DFT results

| Formula | Space group | System | Theory | Remark | Defect's donor level, below the conduction-band bottom [eV] | Defect's deepest level, from the nearer band edge [eV] |
|---|---|---|---|---|---|---|
| 3C-silicon carbide | F-43m | Cu in an interstitial position | a hydrogen-like model (on r2SCAN's band mass) | a hydrogen-like estimate | 0.04 | 0.04 |